DFT results

trigonal MoReS3Se (P3m1) / PBE+D3(BJ) / unit-cell edge length a: 3.135 Å / lattice constant c: 12.35 Å / mass per unit volume: 7.223 g/cm³ / ⟨dNN⟩: 2.417 Å / shortest Mo–X distance (X in the first shell): 2.398 Å / longest Mo–X distance (X = first-shell neighbor): 2.400 Å
rhombohedral FeLi2Ni3O8 (R-3m), +2.25% biaxial strain in the (0001) plane / DFT (LDA) / unit-cell edge length a: 5.731 Å / lattice constant c: 13.41 Å / mass per unit volume: 4.880 g/cm³ / ⟨dNN⟩: 1.878 Å / shortest O–X distance (X in the first shell): 1.865 Å / longest O–X distance (X = first-shell neighbor): 1.948 Å
rhombohedral CN4Nb2Ti3 (R3m), +2% uniaxial strain along [0001] / DFT (PBEsol) / unit-cell edge length a: 3.000 Å / lattice constant c: 38.45 Å / mass per unit volume: 6.607 g/cm³ / ⟨dNN⟩: 2.142 Å / shortest N–X distance (X in the first shell): 2.097 Å / longest N–X distance (X = first-shell neighbor): 2.205 Å
monoclinic CoFe9PdPt (Pm), +0.8% uniaxial strain along [001] / DFT (PBEsol) / unit-cell edge length a: 5.001 Å / lattice parameter b: 4.006 Å / lattice constant c: 7.201 Å / mass per unit volume: 9.946 g/cm³ / ⟨dNN⟩: 2.458 Å / shortest Pd–X distance (X in the first shell): 2.469 Å
PtSe2Te2Zr, sheet / DFT (r2SCAN) / unit-cell edge length a: 3.869 Å / lattice parameter b: 6.467 Å / ⟨dNN⟩: 2.620 Å / thickness between the outermost atoms: 3.417 Å / shortest Se–X distance (X in the first shell): 2.551 Å / longest Se–X distance (X = first-shell neighbor): 2.668 Å
L12 NbRu3 (Pm-3m) / DFT (PBEsol) / unit-cell edge length a: 3.850 Å / mass per unit volume: 11.53 g/cm³ / ⟨dNN⟩: 2.722 Å / shortest Nb–X distance (X in the first shell): 2.722 Å / longest Nb–X distance (X = first-shell neighbor): 2.722 Å
trigonal Ge2InSbTe5 (P3m1) / r2SCAN+rVV10 / unit-cell edge length a: 4.239 Å / lattice constant c: 34.12 Å / mass per unit volume: 6.379 g/cm³ / ⟨dNN⟩: 2.912 Å; vs lab value: Ge2InSbTe5 (trigonal, P-3m1): density = 6.4356 g/cm³ (X-ray density from lattice parameters)
orthorhombic CdHg2Te3 (Imm2), -1.2% biaxial strain in the (001) plane / DFT (PBEsol) / unit-cell edge length a: 4.555 Å / lattice parameter b: 13.64 Å / lattice constant c: 6.606 Å / mass per unit volume: 7.251 g/cm³ / ⟨dNN⟩: 2.809 Å / shortest Cd–X distance (X in the first shell): 2.806 Å
HfTa2Si6 (C222) / DFT (PBE) / unit-cell edge length a: 4.869 Å / lattice parameter b: 8.374 Å / lattice constant c: 6.677 Å / mass per unit volume: 8.648 g/cm³ / ⟨dNN⟩: 2.604 Å / shortest Si–X distance (X in the first shell): 2.576 Å
β-magnesium diphosphate / DFT (PBEsol) / unit-cell edge length a: 6.447 Å / lattice parameter b: 8.302 Å / lattice constant c: 4.511 Å / mass per unit volume: 3.147 g/cm³ / ⟨dNN⟩: 1.629 Å / cell angle beta (conventional cell): 103.4 deg; vs lab value: Mg2P2O7 (monoclinic, P21/c): density = 3.06 g/cm³
AlCu (Pm-3m), started as CsCl type / DFT (PBEsol) / unit-cell edge length a: 2.958 Å / mass per unit volume: 5.809 g/cm³ / ⟨dNN⟩: 2.562 Å / shortest Cu–X distance (X any atom): 2.562 Å; vs lab value: AlCu (η, C2/m): density = 5.31 g/cm³
trigonal AlAs2In (P3m1) / DFT (r2SCAN) / unit-cell edge length a: 4.151 Å / lattice constant c: 6.847 Å / mass per unit volume: 4.740 g/cm³ / ⟨dNN⟩: 2.504 Å
monoclinic AgCLiSe3 (Cc), at 3 GPa / DFT (PBEsol) / unit-cell edge length a: 10.62 Å / lattice parameter b: 6.225 Å / lattice constant c: 7.551 Å / mass per unit volume: 5.286 g/cm³ / ⟨dNN⟩: 2.083 Å / shortest Li–X distance (X in the first shell): 2.550 Å
ScMn2Pt5B2 (P4/mbm) / DFT (PBE) / unit-cell edge length a: 9.265 Å / lattice constant c: 3.337 Å
Ba3LaNiO6 (R-3c) / PBE+U / unit-cell edge length a: 10.40 Å / lattice constant c: 11.96 Å
cubic BaO3Ta (Pm-3m), +3% biaxial strain in the (111) plane / DFT (PBE) / unit-cell edge length a: 4.167 Å / mass per unit volume: 8.423 g/cm³ / ⟨dNN⟩: 2.245 Å / shortest Ba–X distance (X in the first shell): 2.892 Å / longest Ba–X distance (X = first-shell neighbor): 3.001 Å / strain perpendicular to the (111) plane: -2.670 %